When SrBi2Te4 (Cmcm, No. 63) is calculated with r²SCAN+rVV10, the mh* (∥ c) is 0.36 m_0, the effective mass of holes in the b direction is 0.78 m_0 and the hole mass along the a-axis is 1.0 m_0.
We ran r²SCAN+rVV10 on C18H15FN2O2 (P-1) and found that its mh* (5° from c) is 2.7 m_0, its hole effective mass mh* at 5° from the (100) normal is 8.1 m_0 and its mh* (13° from b*) is 36 m_0.
When InZrTaO6 (P-31c, No. 163) is calculated with r2SCAN, the ab-plane hole mass is 7.5 m_0 and the mh* (∥ c) is 1.1 m_0.
We ran r2SCAN on ZnSnP2O7 (P-1, No. 2) and found that its m*h (10° off [10−1]) is 1.2 m_0, its m*h (4° off [1−11]) is 1.9 m_0 and its hole effective mass at 19° from the b axis is 2.8 m_0.
We ran r²SCAN+rVV10 on BiInCl6 (C2, No. 5) and found that its m*h (9° off [101]) is 1.8 m_0, its effective mass of holes in the b direction is 5.0 m_0 and its m*h (13° off [10−1]) is 6.9 m_0.
We ran r²SCAN+U+rVV10 on KTiBr3 (P1, No. 1) and found that its hole mass along the a-axis is 3.1 m_0.
When Pb3Cd3(BO3)4 (P63/m, No. 176) is calculated with r2SCAN, the ab-plane hole mass is 10 m_0 and the mh* (∥ c) is 0.99 m_0.
When Rb2Ag2GeSe4 (Fddd) is calculated with r²SCAN+rVV10, the mh* (∥ c) is 0.62 m_0, the effective mass of holes in the b direction is 1.8 m_0 and the hole mass along the a-axis is 7.1 m_0.
We ran r2SCAN on YRhF6 (R-3, No. 148) and found that its ab-plane hole mass is 26 m_0 and its mh* (∥ c) is 11 m_0.
We ran r2SCAN on K3Ca2TcO6 (C2/m, No. 12) and found that its hole mass along the a-axis is 2.7 m_0 and its effective mass of holes in the b direction is 31 m_0.
We ran r²SCAN+rVV10 on RbLiCaBr4 (P21/m) and found that its effective mass of holes in the b direction is 0.60 m_0, its hole effective mass mh* at 6° from the (100) normal is 8.3 m_0 and its mh* (6° from c) is 14 m_0.
We ran r²SCAN+rVV10 on TlCdTeCl (P3m1, No. 156) and found that its ab-plane hole mass is 1.3 m_0 and its mh* (∥ c) is 0.91 m_0.
We ran r²SCAN+rVV10 on CsRbNaAs (P63mc, No. 186) and found that its ab-plane hole mass is 3.8 m_0 and its mh* (∥ c) is 4.2 m_0.
We ran r²SCAN+rVV10 on Y3CBr5 (P-1) and found that its hole effective mass at 11° from the b axis is 0.47 m_0, its mh at 22° to the (001) plane normal is 2.9 m_0 and its hole effective mass mh* at 8° from the (100) normal is 6.6 m_0.
When Tl2CeBr6 (R-3, No. 148) is calculated with r²SCAN+rVV10, the ab-plane hole mass is 2.8 m_0 and the mh* (∥ c) is 10 m_0.
We ran r²SCAN+rVV10 on Rb2Rh2USe6 (C2/m, No. 12) and found that its effective mass of holes in the b direction is 28 m_0 and its m*h (18° off [101]) is 40 m_0.
When Na2SO3 (P-3, No. 147) is calculated with r2SCAN, the ab-plane hole mass is 6.8 m_0 and the mh* (∥ c) is 3.7 m_0.
We ran r²SCAN+rVV10 on Rb2K5O2I3 (I4/mmm, No. 139) and found that its ab-plane hole mass is 1.5 m_0.
When MnGeF6 (R-3, No. 148) is calculated with r²SCAN+U, the ab-plane hole mass is 6.8 m_0 and the mh* (∥ c) is 3.8 m_0.
We ran r²SCAN+rVV10 on Na2SrThTe4 (P2/m, No. 10) and found that its hole effective mass mh* at 18° from the (100) normal is 0.77 m_0, its effective mass of holes in the b direction is 1.4 m_0 and its mh* (18° from c) is 2.1 m_0.
We ran r²SCAN+rVV10 on CsCl3 (R-3m) and found that its ab-plane hole mass is 7.3 m_0 and its mh* (∥ c) is 4.4 m_0.
We ran r²SCAN+rVV10 on B2F4 (P21/c) and found that its m*h (10° off [101]) is 1.4 m_0, its effective mass of holes in the b direction is 12 m_0 and its m*h (11° off [10−1]) is 28 m_0.
We ran r²SCAN+rVV10 on AuSeBr (Pnma, No. 62) and found that its effective mass of holes in the b direction is 0.29 m_0, its mh* (∥ c) is 0.57 m_0 and its hole mass along the a-axis is 0.77 m_0.
When Rb2TiBr5Cl (I4mm, No. 107) is calculated with r²SCAN+rVV10, the ab-plane hole mass is 1.0 m_0 and the mh* (∥ c) is 4.1 m_0.
When NH4V(NH3)O(PO4) (P21, No. 4) is calculated with r²SCAN+U+rVV10, the effective mass of holes in the b direction is 13 m_0 and the hole effective mass mh* at 14° from the (100) normal is 46 m_0.
We ran r²SCAN+rVV10 on Au2ZrTe3 (C2/m, No. 12) and found that its effective mass of holes in the b direction is 0.24 m_0, its m*h (26° off [101]) is 0.66 m_0 and its m*h (24° off [10−1]) is 2.6 m_0.
We ran r2SCAN on Li2Cu2TiS4 (I-42m, No. 121) and found that its ab-plane hole mass is 0.72 m_0.
We ran r²SCAN+rVV10 on PbSe (P63/mmc) and found that its ab-plane hole mass is 0.37 m_0 and its mh* (∥ c) is 0.17 m_0. In experiments on PbSe (halite, Fm-3m), the hole mass is 0.34 m_e.
We ran r2SCAN on CuIn2F8 (C2/m) and found that its m*h (24° off [101]) is 1.8 m_0 and its effective mass of holes in the b direction is 6.1 m_0.
We ran r²SCAN+rVV10 on Ba2ZnGeO (P21/m, No. 11) and found that its effective mass of holes in the b direction is 0.11 m_0, its mh* (∥ c) is 2.1 m_0 and its effective mass of holes normal to the (100) plane is 6.6 m_0.
When CsNaThO3 (P21/m) is calculated with r2SCAN, the hole effective mass mh* at 3° from the (100) normal is 3.0 m_0, the effective mass of holes in the b direction is 7.5 m_0 and the mh* (3° from c) is 13 m_0.
We ran r2SCAN on AgRhF4 (Cmmm, No. 65) and found that its hole mass along the a-axis is 0.96 m_0 and its mh* (∥ c) is 3.3 m_0.